Simulation summary

Q: What does HISS give for a two-dimensional structure of ErSeI [Pmmn, #59] (2 ML) (remark: not the ground state)?
A: The net magnetization is 1.0 μB per atom.

Task: estimate the HSE06 result for a neutral interstitial H atom (Hᵢ) in Ru₅La₂Si₄ [Fmmm, #69] (33-atom cell, chemical potentials of the pure elements) (remark: doubtful: it includes the strain energy of another functional's geometry).
Answer: formation enthalpy -0.6 eV

Q: What does PET-MAD-S 1.6 (machine-learned potential) give for Ag₂CuSn₃ [R-3c, #167]?
A: The polycrystalline shear modulus in the Voigt-Reuss-Hill approximation is 9.54 GPa, the Hill-averaged Young's modulus is 27.39 GPa, the highest Γ-point phonon frequency of the simulation cell is 200.4 1/cm, the ΔE_mix vs. P63/mmc SnCu and P63/mmc SnAg is 25.61 meV per atom and the ν (Hill average) is 0.435.

Task: estimate the HSE06 result for the neutral N vacancy (V(N)) (next to 3 Al and 1 In) in Al₃In₂N₅ [C2, #5] (30 atoms per supercell).
Answer: theoretical maximum gap around the Fermi energy 2.852 eV and theoretical energy of the lowest unoccupied state relative to the highest occupied state 0.000 eV

Q: What does r²SCAN give for Na substituting for Al in NiAs-type AlAs [P63/mmc] (2.78% Na)?
A: The unit cell dimension a is 3.755 Å, the unit-cell parameter c is 5.958 Å, the average distance from the dopant site to its 6 nearest neighbors is 2.765 Å and the relative change in mean atomic volume is 0.589 %.

Task: estimate the HSE06 result for the (010) surface of SrW2O6 [C2/m] (8.8 Å film).
Answer: valence band maximum below the vacuum level 6.7 eV

Q: What does MS0 give for Au substituting for Pd in RuPdP [F-43m] (1 in 8)?
A: The near-Fermi-level density of states (DOS, window half-width ≈ 0.4 eV) is 0.377 states/eV per atom.

Q: What does r²SCAN give for an AlCu₅Co(100) slab [I4mm, #107] (6.5 Å slab)?
A: The electron work function is 4.3 eV.